DFT results

compound, symmetry, functional, bulk modulus B [GPa]
Pb2SrAs2, P-3m1, DFT (PBEsol), 41